{"formula": "InCu2ScO4", "sg": "#164", "xc": "GGA-PBEsol", "lowest q = 0 optical phonon frequency ν_opt (minus sign if imaginary) [cm⁻¹]": 44.55}
{"formula": "CuPt-ordered InGaAs2", "sg": "R3m", "xc": "GGA-PBEsol", "remark": "doubtful: differences from other cells or methods may come from unequal k-meshes, smearings or other settings", "E − E(P3m1) [meV per atom]": -13.10}
{"formula": "BiRbO2", "sg": "#166", "xc": "LDA", "remark": "doubtful", "m_h* (harmonic average over directions) [m₀]": 1.786}
{"formula": "L12 Pt3Fe", "xc": "vdW-DF-C09", "remark": "not the ground state", "average DOS within approximately ±0.2 eV of the Fermi level [states/eV per atom]": 1.127, "average Fermi velocity [10⁵ m/s]": 3.135, "spin polarization near the Fermi level [%]": -36.72, "largest local magnetic moment (spin contribution) [μ_B]": 3.239, "observed": "ordered moment 3.3 μB (for Fe)"}
{"formula": "VMoS4", "case": "two-dimensional (2D) nanosheet, +1.6% in-plane uniaxial strain perpendicular to the shortest lattice vector", "xc": "revPBE", "workfunction [eV]": 5.9}
{"formula": "AlAs", "sg": "F-43m", "case": "on the lattice of AlP", "xc": "GGA-PBEsol", "m_h* (harmonic average over directions) [m₀]": 0.269}
{"formula": "MoW3Se8", "sg": "#187", "xc": "rVV10", "theoretical bandgap [eV]": 0.8}
{"formula": "LiRbTe2", "sg": "#194", "xc": "HSE", "theoretical bandgap [eV]": 0.8}
{"formula": "SnBaS3", "sg": "#194", "xc": "GGA-PBE", "m_h* (harmonic average over directions) [m₀]": 0.630}
{"formula": "BiSn", "sg": "#119", "case": "+3.6% equibiaxial strain in (100), other strain components zero", "xc": "GGA-PBE", "lowest q = 0 optical phonon frequency ν_opt (minus sign if imaginary) [cm⁻¹]": 36.25}
{"formula": "Ga2Pt4FeRe", "sg": "#166", "xc": "PET-OMat-S (machine-learned potential)", "elastic stiffness c11 [GPa]": 232.6, "elastic stiffness c12 [GPa]": 206.9, "elastic stiffness c13 [GPa]": 157.7, "elastic stiffness c33 [GPa]": 189.9, "elastic stiffness c44 [GPa]": -7.06}
{"formula": "TaNbO5", "sg": "P2/m", "xc": "r²SCAN", "volume per atom [A^3/atom]": 12}
{"formula": "NbTaK2O6", "sg": "#123", "case": "[001]–[100] shear strain: +5.4%", "xc": "PBEsol0", "theoretical minimum direct energy gap [eV]": 3.954}
{"formula": "Li3Bi", "sg": "P63/mmc", "xc": "PBEsol+D3(BJ)", "theoretical minimum direct energy gap [eV]": 1.154}
{"formula": "NaCrSe2", "sg": "C2/m", "case": "at 1 GPa", "xc": "GGA-PBE", "remark": "not the ground state", "a-axis lattice constant [Å]": 6.417, "b-axis length [Å]": 3.752, "c-axis lattice parameter [Å]": 7.187, "crystallographic density D_x [g cm⁻³]": 4.693, "⟨d_NN⟩ [Å]": 2.660, "shortest Na–X distance (X in the first shell) [Å]": 2.964}
{"formula": "AlInSe3", "sg": "#194", "xc": "r²SCAN", "remark": "doubtful: it includes the strain energy of another functional's geometry", "ΔH_f [eV/atom]": -0.7}
{"formula": "Pt3ZnCaO8", "sg": "#160", "xc": "GGA-PBE", "remark": "doubtful", "m_h* (harmonic average over directions) [m₀]": 3.665}
{"formula": "W4Nb", "sg": "#12", "xc": "PET-OMat-S (machine-learned potential)", "ΔH_f [eV/atom]": 0.0}
{"formula": "Li2TaPO6", "sg": "R-3", "xc": "SevenNet-0 (machine-learned potential)", "elastic stiffness c44 [GPa]": 139.6, "VRH Poisson's ratio": 0.256, "polycrystalline longitudinal elastic wave velocity v_l [km s⁻¹]": 7.702, "isotropic aggregate V_S [km s⁻¹]": 4.408, "Debye temperature from elastic constants [K]": 698.2}
{"formula": "Sn2Au2CuAg", "sg": "#63", "case": "(001)-plane biaxial strain: +2.4%", "xc": "r²SCAN", "volume per atom [A^3/atom]": 20}
{"formula": "RbO", "sg": "P-62m", "xc": "MACE-MPA-0 (machine-learned potential)", "volume per atom [A^3/atom]": 23}
{"formula": "Al4CoRhIr2", "sg": "#123", "xc": "RPBE", "total magnetic moment per atom [μ_B/atom]": 0.1}
{"formula": "CdAu2Pt4Li", "sg": "#47", "xc": "LDA", "average DOS within approximately ±0.2 eV of the Fermi level [states/eV per atom]": 0.504}
{"formula": "V2ZrCo2", "sg": "#139", "xc": "PET-OMat-S (machine-learned potential)", "lowest q = 0 optical phonon frequency ν_opt (minus sign if imaginary) [cm⁻¹]": 118.3}